Simulation summary

AlFeLa$_{3}$S$_{7}$ in P6$_{3}$ by r²SCAN => u$_{rms}$ of S along c at 298 K 0.100 angstrom, rms thermal displacement of S atoms normal to the c axis at 298 K 0.097 angstrom
BaAgScS3 in P21/m by r²SCAN => u$_{rms}$(Sc) along a at 298 K 0.095 angstrom, root-mean-square displacement of scandium atoms along b at 298 K 0.092 angstrom, u$_{rms}$ of Sc along c at 298 K 0.093 angstrom, u$_{rms}$(S) along a at 298 K 0.107 angstrom, root-mean-square displacement of sulfur atoms along b at 298 K 0.093 angstrom, u$_{rms}$ of S along c at 298 K 0.095 angstrom
Sn$_{3}$AuBa in I4mm by r²SCAN => u$_{rms}$ of Ba along c at 298 K 0.124 angstrom, rms thermal displacement of Ba atoms normal to the c axis at 298 K 0.129 angstrom, u$_{rms}$ of Au along c at 298 K 0.112 angstrom, rms thermal displacement of Au atoms normal to the c axis at 298 K 0.124 angstrom, u$_{rms}$ of Sn along c at 298 K 0.108 angstrom, rms thermal displacement of Sn atoms normal to the c axis at 298 K 0.112 angstrom
Ca2ScWO6 in P21/c by r2SCAN+U => u$_{rms}$(Ca) along a at 298 K 0.083 angstrom, root-mean-square displacement of calcium atoms along b at 298 K 0.082 angstrom, u$_{rms}$ of Ca along c at 298 K 0.086 angstrom, u$_{rms}$(Sc) along a at 298 K 0.062 angstrom, root-mean-square displacement of scandium atoms along b at 298 K 0.064 angstrom, u$_{rms}$ of Sc along c at 298 K 0.061 angstrom
CrGeNbO$_{6}$ in P4$_{2}$nm by r2SCAN+U => u$_{rms}$ of O along c at 298 K 0.062 angstrom, rms thermal displacement of O atoms normal to the c axis at 298 K 0.070 angstrom
NbTaLi$_{2}$O$_{4}$ in P$\bar{6}$m2 by r²SCAN => u$_{rms}$ of O along c at 298 K 0.061 angstrom, rms thermal displacement of O atoms normal to the c axis at 298 K 0.063 angstrom
Sr$_{3}$InB$_{3}$O$_{9}$ in R$\bar{3}$ by r²SCAN => u$_{rms}$ of Sr along c at 298 K 0.081 angstrom, rms thermal displacement of Sr atoms normal to the c axis at 298 K 0.087 angstrom, u$_{rms}$ of In along c at 298 K 0.067 angstrom, rms thermal displacement of In atoms normal to the c axis at 298 K 0.071 angstrom, u$_{rms}$ of B along c at 298 K 0.074 angstrom, rms thermal displacement of B atoms normal to the c axis at 298 K 0.078 angstrom
Ga$_{2}$ZnTe$_{4}$ in I$\bar{4}$2m by r2SCAN+rVV10 => u$_{rms}$ of Zn along c at 298 K 0.121 angstrom, rms thermal displacement of Zn atoms normal to the c axis at 298 K 0.127 angstrom, u$_{rms}$ of Ga along c at 298 K 0.114 angstrom, rms thermal displacement of Ga atoms normal to the c axis at 298 K 0.109 angstrom, u$_{rms}$ of Te along c at 298 K 0.105 angstrom, rms thermal displacement of Te atoms normal to the c axis at 298 K 0.109 angstrom
CrScN$_{2}$ in R$\bar{3}$m by r²SCAN => u$_{rms}$ of Sc along c at 298 K 0.058 angstrom, rms thermal displacement of Sc atoms normal to the c axis at 298 K 0.051 angstrom, u$_{rms}$ of Cr along c at 298 K 0.050 angstrom, rms thermal displacement of Cr atoms normal to the c axis at 298 K 0.054 angstrom, u$_{rms}$ of N along c at 298 K 0.058 angstrom, rms thermal displacement of N atoms normal to the c axis at 298 K 0.057 angstrom
NiBaGe in Pnma by r²SCAN => u$_{rms}$(Ba) along a at 298 K 0.116 angstrom, root-mean-square displacement of barium atoms along b at 298 K 0.128 angstrom, u$_{rms}$ of Ba along c at 298 K 0.113 angstrom, u$_{rms}$(Ni) along a at 298 K 0.112 angstrom, root-mean-square displacement of nickel atoms along b at 298 K 0.083 angstrom, u$_{rms}$ of Ni along c at 298 K 0.108 angstrom
In$_{2}$ScFeO$_{6}$ in R3 by r2SCAN+U => u$_{rms}$ of O along c at 298 K 0.078 angstrom, rms thermal displacement of O atoms normal to the c axis at 298 K 0.071 angstrom
SnF$_{4}$ in I4$_{1}$/a by r²SCAN => u$_{rms}$ of Sn along c at 298 K 0.071 angstrom, rms thermal displacement of Sn atoms normal to the c axis at 298 K 0.086 angstrom, u$_{rms}$ of F along c at 298 K 0.095 angstrom, rms thermal displacement of F atoms normal to the c axis at 298 K 0.102 angstrom
MnCuNaSe$_{2}$ in P3m1 by r²SCAN => u$_{rms}$ of Na along c at 298 K 0.140 angstrom, rms thermal displacement of Na atoms normal to the c axis at 298 K 0.149 angstrom, u$_{rms}$ of Cu along c at 298 K 0.180 angstrom, rms thermal displacement of Cu atoms normal to the c axis at 298 K 0.134 angstrom, u$_{rms}$ of Mn along c at 298 K 0.117 angstrom, rms thermal displacement of Mn atoms normal to the c axis at 298 K 0.123 angstrom
ScY$_{2}$SbO$_{7}$ in Imma by r²SCAN => u$_{rms}$(Y) along a at 298 K 0.079 angstrom, root-mean-square displacement of yttrium atoms along b at 298 K 0.076 angstrom, u$_{rms}$ of Y along c at 298 K 0.079 angstrom, u$_{rms}$(Sc) along a at 298 K 0.064 angstrom, root-mean-square displacement of scandium atoms along b at 298 K 0.061 angstrom, u$_{rms}$ of Sc along c at 298 K 0.061 angstrom
YAl3N4 in Cm by r²SCAN => u$_{rms}$(Y) along a at 298 K 0.071 angstrom, root-mean-square displacement of yttrium atoms along b at 298 K 0.065 angstrom, u$_{rms}$ of Y along c at 298 K 0.065 angstrom, u$_{rms}$(Al) along a at 298 K 0.066 angstrom, root-mean-square displacement of aluminum atoms along b at 298 K 0.064 angstrom, u$_{rms}$ of Al along c at 298 K 0.065 angstrom
TiNbP$_{3}$O$_{12}$ in R3c by r²SCAN => u$_{rms}$ of O along c at 298 K 0.123 angstrom, rms thermal displacement of O atoms normal to the c axis at 298 K 0.121 angstrom
GaCoMgO$_{4}$ in P4$_{1}$22 by r2SCAN+U => u$_{rms}$ of O along c at 298 K 0.064 angstrom, rms thermal displacement of O atoms normal to the c axis at 298 K 0.063 angstrom
La2ScVS6 in P21/c by r²SCAN => u$_{rms}$(La) along a at 298 K 0.106 angstrom, root-mean-square displacement of lanthanum atoms along b at 298 K 0.086 angstrom, u$_{rms}$ of La along c at 298 K 0.099 angstrom, u$_{rms}$(Sc) along a at 298 K 0.088 angstrom, root-mean-square displacement of scandium atoms along b at 298 K 0.087 angstrom, u$_{rms}$ of Sc along c at 298 K 0.087 angstrom
GaRhY in Pnma by r²SCAN => u$_{rms}$(Y) along a at 298 K 0.093 angstrom, root-mean-square displacement of yttrium atoms along b at 298 K 0.096 angstrom, u$_{rms}$ of Y along c at 298 K 0.086 angstrom, u$_{rms}$(Rh) along a at 298 K 0.103 angstrom, root-mean-square displacement of rhodium atoms along b at 298 K 0.092 angstrom, u$_{rms}$ of Rh along c at 298 K 0.090 angstrom
Al$_{2}$GaN$_{3}$ in Cc by r²SCAN => u$_{rms}$(Ga) along a at 298 K 0.056 angstrom, root-mean-square displacement of gallium atoms along b at 298 K 0.056 angstrom, u$_{rms}$ of Ga along c at 298 K 0.057 angstrom, u$_{rms}$(Al) along a at 298 K 0.056 angstrom, root-mean-square displacement of aluminum atoms along b at 298 K 0.056 angstrom, u$_{rms}$ of Al along c at 298 K 0.057 angstrom
GaCs$_{2}$Sb$_{2}$ in Pnma by r2SCAN+rVV10 => u$_{rms}$(Sb) along a at 298 K 0.134 angstrom, root-mean-square displacement of antimony atoms along b at 298 K 0.177 angstrom, u$_{rms}$ of Sb along c at 298 K 0.127 angstrom
layered MnLi$_{2}$O$_{3}$ in C2/m by r2SCAN+U => u$_{rms}$(O) along a at 298 K 0.067 angstrom, root-mean-square displacement of oxygen atoms along b at 298 K 0.067 angstrom, u$_{rms}$ of O along c at 298 K 0.068 angstrom
CaYAsSe in R3m by r2SCAN+rVV10 => u$_{rms}$ of Ca along c at 298 K 0.088 angstrom, rms thermal displacement of Ca atoms normal to the c axis at 298 K 0.090 angstrom, u$_{rms}$ of Y along c at 298 K 0.082 angstrom, rms thermal displacement of Y atoms normal to the c axis at 298 K 0.078 angstrom, u$_{rms}$ of As along c at 298 K 0.081 angstrom, rms thermal displacement of As atoms normal to the c axis at 298 K 0.077 angstrom
SnNiTeO$_{6}$ in P$\bar{3}$1c by r2SCAN+U => u$_{rms}$ of Ni along c at 298 K 0.072 angstrom, rms thermal displacement of Ni atoms normal to the c axis at 298 K 0.056 angstrom, u$_{rms}$ of Sn along c at 298 K 0.052 angstrom, rms thermal displacement of Sn atoms normal to the c axis at 298 K 0.053 angstrom, u$_{rms}$ of Te along c at 298 K 0.051 angstrom, rms thermal displacement of Te atoms normal to the c axis at 298 K 0.047 angstrom
Pr$_{3}$WO$_{9}$B in P6$_{3}$ by r²SCAN => u$_{rms}$ of Pr along c at 298 K 0.068 angstrom, rms thermal displacement of Pr atoms normal to the c axis at 298 K 0.068 angstrom, u$_{rms}$ of W along c at 298 K 0.059 angstrom, rms thermal displacement of W atoms normal to the c axis at 298 K 0.061 angstrom, u$_{rms}$ of B along c at 298 K 0.076 angstrom, rms thermal displacement of B atoms normal to the c axis at 298 K 0.073 angstrom
CaTcO3 in Pnma by r²SCAN => u$_{rms}$(Ca) along a at 298 K 0.077 angstrom, root-mean-square displacement of calcium atoms along b at 298 K 0.083 angstrom, u$_{rms}$ of Ca along c at 298 K 0.080 angstrom, u$_{rms}$(Tc) along a at 298 K 0.050 angstrom, root-mean-square displacement of technetium atoms along b at 298 K 0.051 angstrom, u$_{rms}$ of Tc along c at 298 K 0.052 angstrom
PbBa$_{2}$O$_{3}$ in P$\bar{1}$ by r²SCAN => u$_{rms}$(O) along a at 298 K 0.138 angstrom, root-mean-square displacement of oxygen atoms along b at 298 K 0.124 angstrom, u$_{rms}$ of O along c at 298 K 0.125 angstrom
Bi$_{2}$AcLi$_{2}$Na in P$\bar{3}$m1 by r2SCAN+rVV10 => u$_{rms}$ of Na along c at 298 K 0.136 angstrom, rms thermal displacement of Na atoms normal to the c axis at 298 K 0.138 angstrom, u$_{rms}$ of Li along c at 298 K 0.165 angstrom, rms thermal displacement of Li atoms normal to the c axis at 298 K 0.130 angstrom, u$_{rms}$ of Ac along c at 298 K 0.093 angstrom, rms thermal displacement of Ac atoms normal to the c axis at 298 K 0.096 angstrom
Rb2KHoF6 in P21/c by r²SCAN => u$_{rms}$(Rb) along a at 298 K 0.167 angstrom, root-mean-square displacement of rubidium atoms along b at 298 K 0.161 angstrom, u$_{rms}$ of Rb along c at 298 K 0.173 angstrom, u$_{rms}$(K) along a at 298 K 0.134 angstrom, root-mean-square displacement of potassium atoms along b at 298 K 0.127 angstrom, u$_{rms}$ of K along c at 298 K 0.132 angstrom
RhAs2 in P21/c by r²SCAN => u$_{rms}$(Rh) along a at 298 K 0.056 angstrom, root-mean-square displacement of rhodium atoms along b at 298 K 0.054 angstrom, u$_{rms}$ of Rh along c at 298 K 0.055 angstrom, u$_{rms}$(As) along a at 298 K 0.063 angstrom, root-mean-square displacement of arsenic atoms along b at 298 K 0.060 angstrom, u$_{rms}$ of As along c at 298 K 0.062 angstrom
Ag2GeO3 in P212121 by r²SCAN => u$_{rms}$(Ag) along a at 298 K 0.120 angstrom, root-mean-square displacement of silver atoms along b at 298 K 0.127 angstrom, u$_{rms}$ of Ag along c at 298 K 0.129 angstrom, u$_{rms}$(Ge) along a at 298 K 0.096 angstrom, root-mean-square displacement of germanium atoms along b at 298 K 0.098 angstrom, u$_{rms}$ of Ge along c at 298 K 0.095 angstrom
CrMg$_{2}$CaN$_{4}$ in Pmn2$_{1}$ by r²SCAN => u$_{rms}$(Ca) along a at 298 K 0.086 angstrom, root-mean-square displacement of calcium atoms along b at 298 K 0.096 angstrom, u$_{rms}$ of Ca along c at 298 K 0.094 angstrom, u$_{rms}$(Mg) along a at 298 K 0.079 angstrom, root-mean-square displacement of magnesium atoms along b at 298 K 0.081 angstrom, u$_{rms}$ of Mg along c at 298 K 0.090 angstrom